Computed values

1. fluorinated monoclinic HfO₂(001) (7.6 bridging fluorine atoms per square nanometre), modified by replacement of O with 2 fluorine atoms, 0.9 per square nanometre, recoil ejection of HfF4 from the surface, 12.74 eV recoil along the outward surface normal applied to HfF₄ as a unit, bridging ligands included, 3 Hf-O and 3 F-Hf surface bonds, Hf 1.70 Å beneath the topmost atom, 1.06 nm² supercell, T = 0 K, single MD trajectory: r2SCAN molecular dynamics (remark: may be off, as the trajectory didn't conserve energy well) magnetic moment within the HfF4's atomic spheres (at 16.79 fs) 0.00 μB, magnetic moment within the HfF4's atomic spheres (at 37.59 fs) 0.00 μB, magnetic moment within the HfF4's atomic spheres (at 58.58 fs) 0.00 μB, magnetic moment within the HfF4's atomic spheres (at 85.58 fs) 0.00 μB, magnetic moment within the HfF4's atomic spheres (at 117.35 fs) 0.00 μB, magnetic moment within the HfF4's atomic spheres (at 154.68 fs) 0.00 μB